{"formula": "SrAg2SiSe4", "sg": "I222", "xc": "HSE06", "calculated minimum vertical gap between the valence and conduction bands [eV]": 1.34, "calculated band gap including spin-orbit coupling [eV]": 0.97}
{"formula": "tetragonal Ta5Mo", "sg": "P4/mmm, #123", "case": "(103) slab", "xc": "LDA", "WF [eV]": 4.96}